Simulation summary

With RPBE//rev-vdW-DF2, we obtain for SiClF3* → SiF3* + Cl* on Ru/Si-terminated RuSi(110) with the CsCl structure (remark: not checked against measurements) a reaction energy relative to isolated adsorbed species, without coadsorbate interactions of -0.29 eV.

Calculations on the elementary step C2H2* + O* → CHC* + OH* on Mo(321) with optB88-vdW//rev-vdW-DF2 (remark: not checked against measurements) yield a reaction energy relative to isolated adsorbed species, without coadsorbate interactions of 0.50 eV.

Calculations on Al–ligand bond scission in Al(N(CH3)2)3* giving Al(N(CH3)2)2* + N(CH3)2* on the Al/Co termination of CoAl(110) with rev-vdW-DF2 (remark: this method puts whole depositions too far uphill) yield a reaction energy relative to isolated adsorbed species, without coadsorbate interactions of -0.09 eV.

With rev-vdW-DF2//r2SCAN+rVV10, we obtain for the etch step (*Ge)GeF3 + HF(g) → *GeH + GeF4(g) (HF breaking the last Ge-Ge back bond; once the site has reacted with 2 HF) on dimerized Ge(100)-(2×1) with one terminal Ge-H bond per dimer atom (periodic slab with a lateral area of 1.28 nm²) (remark: not checked against measurements; may include the relief of strain in an etched pit) an energy of the separated products relative to the separated reactants of 0.58 eV, a ΔE_rxn from isolated reactants to adsorbed products (before desorption) of 0.56 eV and an energy required to desorb the volatile reaction product of 0.02 eV.

With r2SCAN+rVV10//rev-vdW-DF2, we obtain for the reaction RuO(cymene)* → Ru(cymene)* + O* on Ru(0001) (cymene: p-cymene) (remark: this method puts whole depositions too far uphill) a reaction energy relative to isolated adsorbed species, without coadsorbate interactions of -0.58 eV.

With r2SCAN+rVV10//rev-vdW-DF2, we obtain for the reaction SiF* → F* + Si* on Si-terminated C54-TiSi2(111) precovered with 8.8 Si per nm² (simulation cell of 1.36 nm² in the surface plane) (remark: not checked against measurements) a reaction energy relative to isolated adsorbed species, without coadsorbate interactions of 0.17 eV.

With PBE0-D3(BJ) on r2SCAN+rVV10 geometries, we obtain for the reaction B-N + H2O → B-OH + H-N of one molecule with one B-N bond in H-containing amorphous SiBCN (8 at.% H, simulated as Si28B24N54C8H10) (representative scissile bond of 1.43 Å, attacked B center 3-fold coordinated by N, departing N 3-fold by B, angled 111° and 123° from that bond) (remark: the same calculation in r2SCAN+rVV10 missed its lab check on reaction energies; the glass is a bond-switching model; this glass's gap and easiest reactions may be those of defects; the attacked bond doesn't fully break) an energy of reaction from the separated gas molecule and glass, negative when energetically favored of 0.26 eV.

With optB88-vdW//r2SCAN+rVV10, we obtain for the reaction N-H* + Ru(tmm)(CO)3 → N-Ru(CO)3(tmm·H)* (with one of the surface's NH2 pulled off it and onto the Ru in the product's settled form, so that the unit has no bond to the surface; Ru(tmm)(CO)3 = tricarbonyl(trimethylenemethane)ruthenium) on AlN(0001) surface terminated by NH2 on three quarters of the top Al and by NH3 on the remaining quarter (lateral cell area: 1.00 nm²) (remark: not checked against measurements; a product has no bond to the surface, and might desorb; other bonds change too; the polar slab has an unscreened field) a reaction energy from the separated reactants to the adsorbed products, with the surface annealed of 1.16 eV.